Computed values

Within r²SCAN, G-phase Co16Hf6Si7 (110) is found to have a surface energy of 2.47 J/m².
Within r²SCAN+rVV10, Al2Cu2SeTe3 (210) (C2) is found to have a surface energy of 0.58 J/m².
Within PBEsol, Mn2PbRh (114) (I-4m2) is found to have a surface energy of 1.37 J/m².
Ga6Mn (011) (P2_1/m) was studied in r²SCAN, where its surface energy equals 0.66 J/m².
Within r²SCAN, PdPt3 (101) (I4/mmm) is found to have a surface energy of 1.96 J/m².
Within r²SCAN, RuY2 (201) (Pnma) (remark: perhaps lowered by a distortion) is found to have a surface energy of 0.93 J/m².
Within r²SCAN, Heusler Co2FeSn (331) (Fm-3m) is found to have a surface energy of 1.90 J/m².
Within PBEsol, HfRh3Zr2 (10-13) (P-3m1) is found to have a surface energy of 1.77 J/m².
Heusler Co2GaTa (111) was studied in r²SCAN, where its surface energy equals 2.83 J/m².
Within r²SCAN+rVV10, the (001) surface of La2NiGa (Amm2) (no spin) is found to have a surface energy of 0.92 J/m².
The (100) surface of HgBiAs (C2/m) was studied in r²SCAN+rVV10, where its surface energy equals 0.49 J/m².
Al2Rh (100) (Fd-3m) was studied in r²SCAN, where its surface energy equals 1.71 J/m².
The (021) surface of Fe2Ir (Cmcm) was studied in r²SCAN, where its surface energy equals 2.53 J/m².
Within r²SCAN, Cu2O7V2 (110) (Fdd2) is found to have a surface energy of 0.49 J/m².
GeIn4Sb2Te (101) (I-42m) was studied in PBEsol, where its surface energy equals 0.50 J/m².
MnRh3 (111) (Pm-3m) was studied in r²SCAN, where its surface energy equals 2.01 J/m².
The (111) surface of TiW7 (P4/mmm) was studied in r²SCAN, where its surface energy equals 3.81 J/m².
Within r²SCAN, the (11-20) surface of Ba2SrTeO6 (R-3) is found to have a surface energy of 1.13 J/m².
FeGaMn (11-23) (P6_3/mmc) was studied in r²SCAN, where its surface energy equals 1.68 J/m².
Within r²SCAN, the (211) surface of Ni2B (I4/mcm) (no spin) is found to have a surface energy of 2.41 J/m².
B2Fe7Sc3 (02-21) (R-3m) was studied in r²SCAN, where its surface energy equals 2.34 J/m².
Within r²SCAN, La12Ni6Zn (100) (Im-3) (treated as non-magnetic) is found to have a surface energy of 0.90 J/m².
AgCd2Li6 (11-20) (R-3m) was studied in r²SCAN, where its surface energy equals 0.63 J/m².
Within r²SCAN, C3NbTi2 (102) (Pnma) is found to have a surface energy of 1.93 J/m².